Simulation summary

LDA run on Sb6Se2Te7 in Cm, no. 8 finished: calculated gap between filled and empty levels = 0.113 eV
r2SCAN+D3(BJ)-ATM run on In2GaAl3P6 in C2, neutral P vacancy (next to 2 Al and 2 In), 36-atom cell (remark: doubtful: the moment doesn't fit the electron count, so bands are partly filled on this k-mesh) finished: net spin moment of the cell = 0.833 μB, largest spin moment on one atom = 0.094 μB
SOGGA run on Nb6Mo in C2/m, (100) surface, 5.1 Å film finished: calculated band gap = 0.00 eV
r2SCAN+D3(BJ) run on Re2SSe3 in P-1, no. 2, 2D sheet, 1-layer slab finished: ionization potential = 5.54 eV